Calculated properties

compound & case & functional & remark & ¹¹⁵In quadrupolar coupling constant C_Q [MHz] & EFG asymmetry parameter η \\
\hline
a-InGaZnO4 (cooling rate 3 K/ps) & In atom (bonded to 5 O at 2.06 to 2.26 Å) (the higher in coupling of 2 such), undefected host, quenched structure no. 1 & r2SCAN meta-GGA & such values missed their lab check, which had only other elements; a learned potential made the glass & 340 & 0.05 \\